First-principles data

Crystal  Symmetry  Theory  Result
orthorhombic YSb3O9  No. 63  r2SCAN  energy above hull (E_hull) 26 meV/atom; crystal binding energy relative to isolated atoms 4.84 eV per atom; density 6.03 g/cm³; ΔEf with SOC -1.957 eV per atom
cubic FeZn7  No. 225  r2SCAN  Js 0.27 T; spin polarization ratio at the Fermi level -1 %
monoclinic K2TcBr2Cl4  No. 12  HSE06  computed E_gap 3.14 eV
LiCaUN3  P21/m  r2SCAN  electron density-of-states effective mass 12 mₑ; conduction band effective density of states Nc at 300 K 1.1e+21 per cm³; energy of the next conduction band above the lowest one 0.12 eV; mh 4.3 mₑ; valence band DOS mass 6.4 mₑ; effective density of states in the valence band at 300 K 4e+20 per cm³